Calculated properties

TaW6 [C2/m, No. 12], (0 0 1) facet, 7.0 Å slab
functional: GGA-PBEsol
surface energy: 4.10 J m-2

CaF2-type CoSi2, (1 1 1) facet, 6.2 Å slab
functional: GGA-PBEsol
density of states N(E) averaged over approximately EF ± 0.2 eV: 0.585 states/eV per atom

rutile GeO2 [P4_2/mnm, No. 136], (0 0 1) facet, 4.3 Å slab
functional: revTPSS
computed Eg: 0.91 eV
measured: bulk GeO2 (rutile, P42/mnm): optical gap = 5.35 eV (direct-allowed transition)

Mo3InSe3 [P63/m], (0001) surface, 11.2 Å film
functional: RPBE
computed Eg: 0.00 eV
measured: bulk Mo3InSe3 (P63/m): band gap = 0 eV (a metal, no gap)

ZrSnS2Se2 [P2/m], sheet, 3 layers
functional: PBE+D3(BJ)
cleaving energy: 0.40 J m-2

ordered W0.75Mo0.25 [R-3m, No. 166], (0001) facet, 5.5 Å slab
functional: GGA-PBE
work function: 4.13 eV

ordered Ge0.4Si0.6 [C2/m, No. 12]
functional: SevenNet-0 (machine-learned potential)
atomic volume: 21.6 Å³/atom

Fe2SeO6 [P4_2/mnm, No. 136]
functional: GGA-PBEsol
remark: not the ground state
atomic volume: 9.3 Å³/atom

NiSnSb2 [R3m, No. 160]
functional: PET-OMat-S (machine-learned potential)
lowest zone-center optical phonon frequency (negative if imaginary): 28.28 1/cm

Ba2HgBi2 [Ibam, No. 72]
functional: GGA-PBE
density of states N(E) averaged over approximately EF ± 0.4 eV: 0.240 states/eV per atom

ordered Sn0.5Si0.5O2 [Cmmm, No. 65], (0 1 0) facet, 6.4 Å slab
functional: GGA-PBEsol
surface energy: 1.06 J m-2

ordered Mg0.25Zn0.75S0.75Se0.25 [R3m, No. 160], (11-20) facet, 3.9 Å slab
functional: GGA-PBE
ionization potential: 6.22 eV

Cu2Sb [P4/nmm, No. 129], substitutional Ag on the Cu site (AgCu) (12-fold site), biaxial ε∥ = -1.5% on (001), doping level 1/16
functional: vdW-DF-cx
density of states N(E) averaged over approximately EF ± 0.4 eV: 0.297 states/eV per atom

Au2PbP2 [Cmcm], neutral Au vacancy (3-fold site), 30-atom cell, from the pure elements
functional: PBE+D3(BJ)
remark: doubtful: it includes the strain energy of another functional's geometry
E_form: 0.68 eV

WMoS3O, two-dimensional (2D) nanosheet
functional: GGA-PBEsol
mean NN distance: 2.224 Å
thickness t measured between outermost atomic centres: 3.255 Å
a-axis length: 3.055 Å
b-axis length: 5.266 Å
average bond length from O to its 3 closest atoms: 2.064 Å
average bond length from S to its 3 closest atoms: 2.387 Å

ordered Hg0.5Zn0.5Te [R3m, No. 160], (11-20) facet, 8.9 Å slab
functional: r2SCAN+D4
electron affinity: 3.90 eV